amorphous Al<sub>2</sub>O<sub>3</sub> with 7.2×10¹⁴ OH/cm², trimethylgallium adsorbed, lateral cell area: 1.11 nm² / rev-vdW-DF2//r2SCAN+rVV10 (remark: not checked against measurements; includes a surface proton's move; one patch of a glass that a learned potential made; the slab has a lower form) / molecular adsorption energy (negative if bound): -1.08 eV
Ni (space group No. 225), O atom adsorption on the (111) surface, unreconstructed stepped (557) surface with 12.0 Å wide terraces and close-packed A-type steps ({100}-type microfacets), one O every 7.3 Å along the step direction / RPBE on rescaled PBEsol geometries (remark: not checked against measurements) / step binding energy (most stable step site vs. most stable terrace site, positive if the step is favored): 0.17 eV / change in step line energy upon O segregation from the terrace to the step edge: -22 meV/Å / log₁₀(θ<sub>step</sub>/θ<sub>terrace</sub>) for the most favorable step and terrace sites in the dilute Boltzmann limit at 25 °C: 2.9 / log₁₀(θ<sub>step</sub>/θ<sub>terrace</sub>) for the most favorable step and terrace sites in the dilute Boltzmann limit at 200 °C: 1.8 / log₁₀(θ<sub>step</sub>/θ<sub>terrace</sub>) for the most favorable step and terrace sites in the dilute Boltzmann limit at 400 °C: 1.3